Simulation summary

fluorine-terminated (101) surface of α-cristobalite SiO2 with 4.9 F atoms/nm², surface O atom (bonded to 2 Si, and to Zr of the adsorbate; 1.3 Å below the adsorbate-free surface's top heavy atom) beside reacted Zr(NMe2)4 (split into C6H18FN3Zr (with F from the slab, on O and Si) and C2H6N (on Si)), surface coverage 0.61 nm⁻²; r2SCAN ΔSCF on r2SCAN+rVV10 geometries (remark: its lab check passed, but had no case like this; other products may be lower); BE(O 1s) relative to E_vac of the surface prior to adsorption (single-line experimental calibration) 538.76 eV; O 1s core-level shift with respect to the substrate line -0.22 eV; O 1s initial-state shift vs. the substrate line 0.12 eV; relaxation contribution to the O 1s chemical shift with respect to the substrate peak -0.34 eV
HfO2 (Pca21), C on O's site, on the O site with 3 Hf neighbours at a mean 2.10 Å, net spin 0 μB at charge 0 and 1 μB at charge -1, in a metastable form at charge -1; HSE06; acceptor ionization energy (0/−) 3.13 eV; charge-state transition level (0/−) under the CBM 2.96 eV